Calculated properties

r2SCAN meta-GGA run on (100) Nd3Cu4Ge4 surface [No. 71], Nd3Cu4Ge4-terminated, with Nd3Cu4Ge4 beneath finished: isotropic part of the surface stress tensor (positive for tension) = 1.6 N/m
r2SCAN+rVV10 run on Sb2S3 [P21/m], (21-1) surface, ending in Sb2S3 over Sb2S3 finished: isotropic part of the surface stress tensor (positive for tension) = -0.3 N/m